DFT results

According to DFT (r2SCAN), FeMoPt14 [P4/mmm, tetragonal] has a lattice constant a of 5.555 Å and a lattice constant c of 7.845 Å. At the hybrid DFT (HSE06) level, Zr substituting for Zn in ilmenite-type ZnGeO3 [R-3] (1 in 8) shows a calculated widest gap near the Fermi level of 2.638 eV and a calculated gap between filled and empty levels of 1.906 eV.